Task: estimate the r2SCAN+D3(BJ)-ATM result for the (10-10) face of barium oxide (BaO) (space group P63/mmc) (3.9 Å thick film).
Answer: surface energy 0.48 J/m2

Task: estimate the LDA result for ScGe3(001) surface (space group Cmcm) (5.7 Å thick film) (remark: doubtful).
Answer: density of states within about 0.2 eV of the Fermi level 0.635 states/eV per atom

Task: estimate the HISS result for Ba2CuP2O8(001) surface (space group C2/m) (13.2 Å thick film) (remark: not the ground state).
Answer: magnetic moment 0.08 μB/atom

Task: estimate the rev-vdW-DF2 result for a sheet of MgSn3O4 (space group I4mm) (layer number N = 1).
Answer: calculated smallest direct gap 1.262 eV

Task: estimate the r2SCAN+SOC result for Ta2NbMo3(110) surface (space group P4/mmm) (9.0 Å thick film).
Answer: work function 4.59 eV

Q: What does SevenNet-0 (machine-learned potential) give for a Cd_Nb center (12-fold site) in Nb3B2 (space group P4/mbm) (1 out of 18)?
A: The substitution energy is 1.62 eV.

Q: What does BEEF-vdW give for an Au_Rh center (site 1 of 3) in Sc2Ir3Rh3B4 (space group P2/m) (1 out of 6)?
A: The density of states within about 0.4 eV of the Fermi level is 0.403 states/eV per atom.

Q: What does PET-OMat-S (machine-learned potential) give for CaLa2Au6 (space group P6/mmm)?
A: The volume is 24.3 Å³/atom.

Task: estimate the r2SCAN result for the (110) surface of Ti4MoIr5 (space group P4/mmm) (6.1 Å film).
Answer: density of states within about 0.2 eV of the Fermi level 0.863 states/eV per atom

Q: What does HSE06 give for Pb3Se2Te(110) surface (space group P2/m) (7.6 Å thick film)?
A: The calculated smallest direct gap is 1.345 eV.

Task: estimate the PBEsol result for a neutral V_Y center (6-fold site) in Y8Si3Te3Se (space group R-3m) (supercell of 30 atoms).
Answer: density of states within about 0.4 eV of the Fermi level 0.507 states/eV per atom

Task: estimate the r2SCAN+rVV10+SOC result for a Zr_Y center in hcp yttrium (space group P63/mmc) (1 out of 36).
Answer: density of states within about 0.4 eV of the Fermi level 1.581 states/eV per atom

Task: estimate the HSE06 result for a Ga_Cd center (site 1 of 2) in ordered Cd0.5Zn0.5S (space group Cm) (1 out of 8).
Answer: calculated widest gap near the Fermi level 2.346 eV and calculated gap between filled and empty levels 0.000 eV

Q: What does r2SCAN give for a neutral V_Sc center (site 1 of 2) in YSc2In3N6 (space group P4mm) (supercell of 48 atoms)?
A: The mean outward shift of the defect site's first shell of neighbours is 0.147 Å and the largest shift of a host atom is 0.177 Å.

Task: estimate the HSE06 result for MgScPt(10-10) surface (space group P-62m) (12.3 Å thick film) (remark: doubtful: it includes the strain energy of another functional's geometry).
Answer: surface energy 1.29 J/m2

Task: estimate the PBEsol result for a neutral Fe-on-Cr antisite (site 2 of 2) in MgFeCr4O8 (space group Imm2) (28-atom cell).
Answer: mean outward shift of the defect site's first shell of neighbours 0.063 Å and largest shift of a host atom 0.075 Å